Task: estimate the GFN1-xTB (tight binding) result for Cl at the S position (site 4 of 4) in orthorhombic S8 Ta1 W3 (No. 44) (1 out of 16).
Answer: density of states within about 0.4 eV of the Fermi level 0.284 states/eV per atom

Q: What does r2SCAN+rVV10 give for Ta at the W position in monoclinic tungsten diarsenide (WAs₂) (No. 12) (with 8.33% tantalum)?
A: The density of states within about 0.4 eV of the Fermi level is 0.388 states/eV per atom.

Task: estimate the r2SCAN+SOC result for Zr₃AlC₂ MAX phase (No. 194).
Answer: density of states within about 0.4 eV of the Fermi level 0.266 states/eV per atom

Q: What does PBEsol give for Zr substituting for Ti (next to 3 Al, 12 Mn and 1 Ti) in Ti3Mn8Al (P3m1) (1 in 9)?
A: The density of states within about 0.4 eV of the Fermi level is 1.141 states/eV per atom.

Q: What does LDA give for FeSi-type PtAl?
A: The density of states within about 0.4 eV of the Fermi level is 0.201 states/eV per atom.

Task: estimate the PBEsol result for Ga4PSb3 (R3m).
Answer: density of states within about 0.4 eV of the Fermi level 0.060 states/eV per atom

Q: What does vdW-DF2 give for H at the N position in epsilon-tetramanganese nitride (1 out of 7)?
A: The density of states within about 0.4 eV of the Fermi level is 1.545 states/eV per atom, the spin polarisation near the Fermi level is 18.83 %, the net spin moment of the cell is 74.99 μB and the largest spin moment on one atom is 3.334 μB.

Q: What does optPBE-vdW give for LaPd6Bi (P4/mmm)?
A: The density of states within about 0.4 eV of the Fermi level is 0.392 states/eV per atom.

Q: What does PBEsol give for Pt at the Al position in CsCl-type PdAl (1 out of 16)?
A: The density of states within about 0.4 eV of the Fermi level is 0.298 states/eV per atom.

Q: What does r2SCAN+SOC give for La6RuPt2Pd (R3)?
A: The density of states within about 0.4 eV of the Fermi level is 0.779 states/eV per atom.

Q: What does TASK give for a neutral Mg vacancy in cubic In1 Mg1 Sc2 (No. 225) (32 atoms/cell)?
A: The density of states within about 0.4 eV of the Fermi level is 0.693 states/eV per atom.

Task: estimate the WC result for a neutral Ir vacancy in cubic Co4 Ir1 Zr1 (No. 216) (24 atoms/cell).
Answer: density of states within about 0.4 eV of the Fermi level 1.333 states/eV per atom, spin polarisation near the Fermi level -51.18 %, net spin moment of the cell 22.65 μB and largest spin moment on one atom 1.483 μB

Q: What does SG4 give for Pt at the Ru position in cubic ruthenium dioxide (RuO₂) (No. 205) (1 out of 8)?
A: The density of states within about 0.4 eV of the Fermi level is 0.488 states/eV per atom.

Task: estimate the HSE06 result for Ni at the Pd position in cubic Cu4 Er1 Pd1 (No. 216) (1 out of 4).
Answer: density of states within about 0.4 eV of the Fermi level 0.389 states/eV per atom, spin polarisation near the Fermi level 6.15 %, net spin moment of the cell 13.5 μB and largest spin moment on one atom 3.092 μB

Q: What does OFR2 give for tetragonal Al1 Cu2 Ga1 Ir2 Zr2 (No. 115)?
A: The density of states within about 0.4 eV of the Fermi level is 0.604 states/eV per atom.

Q: What does optB88-vdW give for a neutral La-on-Ca antisite in cubic Ca1 Co4 La1 (No. 216) (24 atoms/cell)?
A: The density of states within about 0.4 eV of the Fermi level is 1.342 states/eV per atom, the spin polarisation near the Fermi level is -51.40 %, the net spin moment of the cell is 12.64 μB and the largest spin moment on one atom is 1.023 μB.